Calculations on a Mg–Zn defect pair (Mg(Ga)–Zn(Ga)) in zincblende gallium(III) phosphide [F-43m] (charge -1, spin 1/2, about Cs symmetry, nucleus: P with 2 Ga at 2.32 Å, 1 Zn at 2.36 Å and 1 Mg at 2.52 Å, with the most spin) with HSE06 (remark: probably depends on the cell's size) yield a net unpaired spin inside the atomic Voronoi polyhedron of 0.306 electrons, a s contribution to the site's PAW-sphere spin magnetisation of 0.006 electrons, a PAW-sphere p spin population of the atom of 0.179 electrons and a d contribution to the site's PAW-sphere spin magnetisation of 0.001 electrons.
With r2SCAN on HSE06 geometries, we obtain for a La–Ta defect pair (La(Zr)–Ta(Hf)) in ordered Hf0.5Zr0.5O2 [Pc] (polar orthorhombic phase, Hf and Zr in alternate (001) planes, charge +1, spin 1/2, about C1 symmetry, nucleus: Ta with 7 O at 1.93 to 2.24 Å, part of the defect, 5.12 Å from the atom with the most spin) (remark: a lower, rearranged state exists) a net unpaired spin inside the atomic Voronoi polyhedron of 0.000 electrons.
With r2SCAN on HSE06 geometries, we obtain for a Ge–Te defect pair (Ge(Si)–Te(Si)) in diamond cubic elemental silicon [Fd-3m] (charge +1, spin 1/2, about C3v symmetry, nucleus: Si with 4 Si at 2.36 Å, 4.47 Å from the atom with the most spin, mean of 3 alike) (remark: probably depends on the cell's size; sensitive to the k-mesh) a net unpaired spin inside the atomic Voronoi polyhedron of 0.002 electrons.
Calculations on a Zr–Zr defect pair (Zr(Hf)–Zr(Hf)) in monoclinic hafnium dioxide [P2_1/c] (charge -1, spin 1/2, about C1 symmetry, nucleus: Zr with 7 O at 2.10 to 2.27 Å, part of the defect, 3.29 Å from the atom with the most spin) with r2SCAN on HSE06 geometries yield a net unpaired spin inside the atomic Voronoi polyhedron of 0.230 electrons.
Calculations on a Be–Cl defect pair (Be(Si)–Cl(C)) in 4H-carborundum (4H polytype, charge 0, spin 1/2, on the hexagonal site of C and the quasi-cubic site of Si, about C1 symmetry, nucleus: Cl with 3 Si at 2.21 to 2.50 Å and 1 Be at 2.23 Å, part of the defect, 2.5 Å from the atom with the most spin) with HSE06 yield a net unpaired spin inside the atomic Voronoi polyhedron of 0.020 electrons, a s contribution to the site's PAW-sphere spin magnetisation of 0.005 electrons, a PAW-sphere p spin population of the atom of 0.007 electrons and a d contribution to the site's PAW-sphere spin magnetisation of 0.002 electrons.
Calculations on the Mg–vacancy pair (Mg(C)–V(C)) in carbon [Fd-3m] (charge +1, spin 3/2, about C2h symmetry, nucleus: C with 4 C at 1.49 to 1.55 Å, 1.49 Å from the atom with the most spin, mean of 2 alike) with r2SCAN on HSE06 geometries (remark: a state with opposed spins is lower; the ground state is unsure) yield a net unpaired spin inside the atomic Voronoi polyhedron of -0.006 electrons.
Calculations on a Rh-on-Sn substitution in rutile stannic oxide (charge 0, spin 1/2, about D2h symmetry, nucleus: Sn with 6 O at 2.06 to 2.07 Å, 4.76 Å from the atom with the most spin, mean of 4 alike) with DD-PBE0 on HSE06 geometries yield a net unpaired spin inside the atomic Voronoi polyhedron of 0.000 electrons.
With PBEsol on HSE06 geometries, we obtain for a Tc-on-Ti substitution in rutile (titania) (charge 0, spin 3/2, about D2h symmetry, nucleus: Tc with 6 O at 1.99 to 2.00 Å, part of the defect and with the most spin) a net unpaired spin inside the atomic Voronoi polyhedron of 2.035 electrons.
Calculations on a N–vacancy defect pair (N(P)–V(P)) in zincblende indium(III) phosphide [F-43m] (charge 0, spin 1/2, about C1 symmetry, nucleus: In with 1 N at 2.25 Å and 2 P at 2.64 Å, with the most spin) with DD-PBE0 on HSE06 geometries (remark: this charge is never the stable one) yield a net unpaired spin inside the atomic Voronoi polyhedron of 0.322 electrons.
With PBEsol on HSE06 geometries, we obtain for an oxygen–yttrium divacancy (V(O)–V(Y)) in cubic yttrium(III) oxide (charge -2, spin 1/2, on the Y site with 6 O at a mean 2.28 Å, about C1 symmetry, nucleus: Y with 5 O at 2.22 to 2.30 Å, 4.2 Å from the atom with the most spin) a net unpaired spin inside the atomic Voronoi polyhedron of 0.246 electrons.
With DD-PBE0 on HSE06 geometries, we obtain for an Al–Si defect pair (Al(Si)–Si(Hf)) in zircon-type hafnium orthosilicate (charge -2, spin 1/2, about C1 symmetry, nucleus: Hf with 8 O at 2.07 to 2.25 Å, 3.15 Å from the atom with the most spin) a net unpaired spin inside the atomic Voronoi polyhedron of 0.002 electrons.
With PBEsol on HSE06 geometries, we obtain for a Mn-on-Ti substitution in antiferrodistortive strontium titanium oxide (charge -1, spin 2, about C1 symmetry, nucleus: Ti with 6 O at 1.83 to 2.04 Å, 3.91 Å from the atom with the most spin) (remark: some of the distortion may be the host's own) a net unpaired spin inside the atomic Voronoi polyhedron of 0.036 electrons.